Computed values

* Cs$_{2}$AgAuCl$_{6}$ [Fm$\bar{3}$m, cubic], r2SCAN-relaxed structure: r2SCAN + spin-orbit coupling (remark: without dispersion, so weakly bound layers or chains may lie too far apart) ρλ at constant λ 37.9 ×10⁻¹⁶ Ω m²
* F solute at the fcc Rh Σ3 (112)[1$\bar{1}$0] STGB, segregant areal density 1.41 nm^-2: RPBE (remark: the same calculation in r2SCAN missed its lab check) strongest-binding-site segregation energy, relative to the most stable site in bulk Rh (negative if bound) -0.96 eV
* O$_{2}$* dissociation to 2 O* on Ru(0001) pre-covered with 5.9 O atoms/nm², slab cell with a surface area of 1.02 nm²: harmonic transition-state theory on optB88-vdW//rev-vdW-DF2 (remark: the same calculation in rev-vdW-DF2 missed its lab check on clean surfaces' barriers; no saddle, as the path falls straight to the products) decadic logarithm of the forward rate coefficient in s⁻¹ at 200 °C 13.0, decadic logarithm of the forward rate coefficient in s⁻¹ at 300 °C 13.1, decadic logarithm of the forward rate coefficient in s⁻¹ at 400 °C 13.1, log10 of the site-normalized backward rate constant in s⁻¹ at unit coverages, 300 °C -10.8
* amorphous form of InGaZnO$_{4}$, Ga atom (neighbours O at 1.83, 1.84 and 1.92 Å; H at 1.62 Å; nearest metal In at 3.08 Å; 1.62 Å from the defect) at an O vacancy holding two H (charge +2; as one H on metal and a hydroxyl; the missing O was bonded to 2 In and 1 Ga; nearest metals Ga at 1.8 Å, In at 2.1 Å, In at 3.0 Å, Ga at 3.7 Å and Ga at 3.7 Å): LAK ΔSCF on r2SCAN geometries (remark: not checked against measurements; a learned potential made the glass; without the cell's charged background, about 0.2 eV higher per unit of positive charge) ΔE$_{B}$(Ga 2p) with respect to the pristine-film Ga average 0.35 eV
* reaction of HF with Si(OH)$_{2}$F–OSiH$_{3}$ (model compound for SiO$_{2}$) that cleaves the Si–O linkage in aqueous solution, 3 extra explicit H2O, [etchant] = 1 M, associative pathway: DLPNO-CCSD(T)/CBS//B3LYP-D4 plus ωB97M-V/SMD solvation (remark: this method missed its lab check) Gibbs energy change ΔG for forming the prereaction complex from the separated reactants at 25 °C 21.4 kJ mol⁻¹, Gibbs activation energy ΔG‡ of TS1 measured from the separate reactants (2 H transfers with formation of the Si-F bond, 25 °C) 52.0 kJ mol⁻¹, Gibbs free energy at 25 °C of adduct intermediate Int1 referenced to the infinitely separated reactants 34.1 kJ mol⁻¹, G(INT2, adduct) − G(separated reactants) at 25 °C 38.9 kJ mol⁻¹, ΔG(TS3, Si–O cleavage) vs. separated reactants at 25 °C 42.5 kJ mol⁻¹, ΔG(separated reactants → product complex) at 25 °C 14.2 kJ mol⁻¹
* amorphous In-Ga-Zn oxide (In:Ga:Zn = 1:1:2), O atom (neighbours Ga at 1.80 Å (which has 4 O), In at 2.12 Å (4 O), Zn at 2.17 Å (4 O), Zn at 2.32 Å (4 O); 2.92 Å from the defect) at an O vacancy (charge +1; the missing O was bonded to 1 In and 2 Zn; nearest metals Zn at 2.0 Å, Zn at 2.3 Å, In at 2.3 Å, Ga at 3.3 Å and Ga at 3.5 Å): r²SCAN (remark: not checked against measurements; a learned potential made the glass; it may ionize in a larger cell; this form is never the stable one in HSE06) ¹⁷O isotropic hyperfine coupling constant -54.1 MHz, smallest-magnitude principal value of the ¹⁷O hyperfine tensor -45.5 MHz, ¹⁷O HFC tensor principal value of intermediate magnitude -45.8 MHz, largest-magnitude ¹⁷O A-tensor principal component -71.1 MHz
* HfSiO4 [I41/amd], Y on Si's site, in the growth that favours it most, with chemical potentials relative to the elements of -8.34 eV for Y and -7.1 eV for Si: r2SCAN with HSE06 band edges (remark: not converged with the cell's size; not checked against measurements) formation energy E$_{f}$ of the defect with charge +3 for a Fermi level at the top of the valence band 2.90 eV, formation energy E$_{f}$ of the defect with charge +2 for a Fermi level at the top of the valence band 3.23 eV, formation energy E$_{f}$ of the defect with charge -1 for a Fermi level at the top of the valence band 7.75 eV, ΔH$_{f}$ (E$_{F}$ = E$_{VBM}$ + E$_{g}$/2) 4.13 eV
* gaseous TiCl3(hfac), hfac: hexafluoroacetylacetonato: PBE0-D3(BJ) shortest Ti-Cl distance, centre to ligand 2.181 Å, r$_{max}$(Ti–Cl), central atom to ligand 2.196 Å, shortest Ti-O distance, centre to ligand 1.946 Å, r$_{max}$(Ti–O), central atom to ligand 2.076 Å, q$_{IAO}$ of the central Ti 1.30 e, q$_{Bader}$(Ti), central atom 2.18 e
* gas-phase dissociative electron attachment e⁻ + Te(OH)(OiPr) → Te(OiPr)⁻ + OH: ωB97M-V//ωB97X-D3(BJ) (remark: not checked against measurements) thermochemical threshold E$_{th}$(0 K) 0.95 eV
* CO adsorbed on hydroxylated monoclinic ZrO2(-111), with 4.5 bridging OH per nm², coverage 0.75 per nm², intact: r2SCAN+rVV10 shortest bond length between an C atom of the adsorbate and an Zr atom of the surface 2.60 Å, largest change in C-O bond length on adsorption -0.002 Å
* the gas-phase dissociation MgCp(SMe) → Mg(SMe) + Cp: PBE0-D3(BJ)//ωB97X-D3(BJ) (remark: not checked against measurements) bond strength (BDE, 0 K) 3.43 eV
* clean GaAs(001) β2(2×4), reaction H2O(g) → OH* + H* (dissociative adsorption) at the two atoms of one dimer (bare As and bare As), top-dimer site, 2.55 nm² simulation cell: rev-vdW-DF2//r2SCAN+rVV10 (remark: not checked against measurements) adsorption energy before reaction (negative if bound) -0.67 eV, overall reaction energy, from the separated reactants to the product 1.06 eV
* the reaction MoHCp2* → MoCp2* + H* on Mo(321): harmonic transition-state theory on r2SCAN+rVV10//rev-vdW-DF2 (remark: the same calculation in rev-vdW-DF2 missed its lab check on barriers) decadic logarithm of the forward rate coefficient in s⁻¹ at 200 °C 12.5, decadic logarithm of the forward rate coefficient in s⁻¹ at 300 °C 12.5, decadic logarithm of the forward rate coefficient in s⁻¹ at 400 °C 12.6, log10 of the site-normalized backward rate constant in s⁻¹ at unit coverages, 300 °C 9.4
* freestanding rutile-type TiO$_{2}$ (P42/mnm) nanosheet with (101) faces and a thickness of 6 cation layers, 2 added O per 50 Å² on each face, bound as peroxide, 2×1 supercell: one-shot HSE06 on r2SCAN+rVV10 orbitals and geometries (remark: not checked against measurements; one-shot gaps come out too wide in this compound; the k-mesh can miss a band edge) electron affinity E$_{vac}$ − E$_{C}$ (avg. of both sides) 4.13 eV, computed VBM–CBM gap (counting any surface states) 3.88 eV
* intermediate of the gas-phase protolysis Mo(CH2CHCH2)Cp(CO)2 + HCl → MoCpCl(CO)2 + CH3CHCH2, total spin 0, its only reacting bonds being the reactant-side Mo-C and the product-side H-C: ωB97X-D3(BJ) length of the Mo–C bond that is cleaved in the reaction 2.16 Å, Mo–C Mayer BO (bond cleaved in the reaction) 1.64, length of the H–Cl bond that is cleaved in the reaction 2.13 Å, H–Cl Mayer BO (bond cleaved in the reaction) 0.23, separation of the molybdenum and chlorine atoms between which the reaction forms a bond 3.57 Å, Mayer bond order for the molybdenum–chlorine bond established in the course of the reaction 0.15
* amorphous In-Ga-Zn oxide (In:Ga:Zn = 5:1:3), In atom (bonded to 5 O; 3.11 Å from the defect) at interstitial H (charge -1; as a hydroxyl; nearest metals Zn at 2.6 Å, In at 2.8 Å, In at 2.9 Å, In at 3.1 Å and In at 3.1 Å): r²SCAN (remark: such values missed their lab check, which had only other elements; a learned potential made the glass; metals trap two of the electrons, and in HSE06 such forms are almost never as stable as charge +1; includes a lasting rearrangement of the glass) ¹¹⁵In nuclear quadrupole coupling constant (C_Q) 382 MHz, quadrupole asymmetry parameter η 0.69